{"formula": "a-SiO₂ bearing 4.1 Si–CH₃ groups per nm²", "case": "one impact of a neutral 35 eV Ar atom, incident along the normal, on a line that passes 0.98 Å from H 1.2 Å above the top and 1.54 Å from H 1.4 Å above the top, slab at 0 K, at the moment of the greatest force on the projectile", "xc": "r²SCAN molecular dynamics", "remark": "one trajectory, not a mean; a learned potential made the glass", "force on the projectile [eV/Å]": 12.2, "distance from the projectile to the nearest Si atom [Å]": 1.83, "depth of the projectile (below the host's highest atom, negative above it) [Å]": 0.26}
{"formula": "m-HfO₂(001) (bare, reconstructed)", "case": "one impact of a neutral 25 eV Ar atom, θ = 0°, aim point 0.1 Å from the topmost Hf atom, impact parameters 1.72 Å to O at the top and 0.10 Å to Hf at 0.9 Å below the top, T = 0 K, at peak force on the projectile", "xc": "r²SCAN molecular dynamics", "remark": "one trajectory, not a mean", "force on the projectile [eV/Å]": 72.6, "distance from the projectile to the nearest Hf atom [Å]": 1.57, "depth of the projectile (below the host's highest atom, negative above it) [Å]": -0.60, "kinetic energy of the projectile [eV]": 1.67}
{"formula": "Mo(110) + 0.5 ML O (3-fold hollow, 2×1)", "case": "one impact of a neutral 25 eV Ar atom, perpendicular incidence, impact site 0.1 Å from the centre of the largest hollow among the top atoms, path missing Mo (0.1 Å below the top) by 1.57 Å and Mo (0.1 Å below the top) by 1.60 Å, slab temperature 0 K, at the time of peak projectile force", "xc": "r²SCAN molecular dynamics", "remark": "one trajectory, not a mean", "force on the projectile [eV/Å]": 21.8, "distance from the projectile to the nearest Mo atom [Å]": 1.83, "depth of the projectile (below the host's highest atom, negative above it) [Å]": -0.74, "kinetic energy of the projectile [eV]": 9.59}
{"formula": "monolayer WSe₂", "case": "one impact of a neutral 25 eV H atom, incident along the normal, aimed at a point 0.1 Å from the highest W atom, on a line that passes 1.84 Å from Se at the top and 1.87 Å from Se at the top, slab at 0 K, at the moment of the greatest force on the projectile", "xc": "r²SCAN molecular dynamics", "remark": "one trajectory, not a mean", "force on the projectile [eV/Å]": 117.4, "distance from the projectile to the nearest W atom [Å]": 0.82, "depth of the projectile (below the host's highest atom, negative above it) [Å]": 0.85, "kinetic energy of the projectile [eV]": 0.47}